Computed values

Q: What does vdW-DF-C09 give for orthorhombic ordered Mg₀.₅Zn₀.₅Te in Pmc2₁ ((100) biaxial strain, ε∥ = +2.4%, ε⊥ = 0)?
A: The strain energy is 10.64 meV/atom and the average in-plane normal stress (+ tensile, − compressive) is 2.135 GPa.

Task: estimate the r²SCAN+D3(BJ) result for LaPtI in P-3m1 (+2.25% biaxial strain in the (0001) plane).
Answer: strain energy 7.052 meV/atom and average in-plane normal stress (+ tensile, − compressive) 1.576 GPa

Q: What does r²SCAN give for rhombohedral AlAsInP in R3m ((0001)-plane biaxial strain: +3%)?
A: The strain energy is 20.27 meV/atom and the average in-plane normal stress (+ tensile, − compressive) is 4.287 GPa.

Task: estimate the r²SCAN+rVV10 result for rhombohedral Bi2Te3 in R-3m (+3% uniaxial strain along [11-20]).
Answer: strain energy 4.676 meV/atom and tension-positive uniaxial stress 1.417 GPa

Q: What does PET-MAD-S 1.6 (machine-learned potential) give for tetragonal CuGaMg₄ in I422 ((100)-plane biaxial strain: +3%)?
A: The strain energy is 6.931 meV/atom and the average in-plane normal stress (+ tensile, − compressive) is 1.843 GPa.

Task: estimate the GFN1-xTB (tight binding) result for InGa2P3 in I-4m2 (+1.5% biaxial strain in the (001) plane).
Answer: strain energy 3.160 meV/atom and average in-plane normal stress (+ tensile, − compressive) 1.413 GPa

Task: estimate the r²SCAN result for orthorhombic Ba₂O₅Tl₂ in Ima2 ((001)-plane biaxial strain: +1.2%).
Answer: strain energy 2.301 meV/atom and average in-plane normal stress (+ tensile, − compressive) 1.674 GPa

Q: What does r²SCAN give for trigonal As₃Ga₂In₄Sb₃ in P3m1 (+1% strain along the [11̄00] axis, no transverse cell relaxation)?
A: The strain energy is 0.818 meV/atom and the tension-positive uniaxial stress is 0.867 GPa.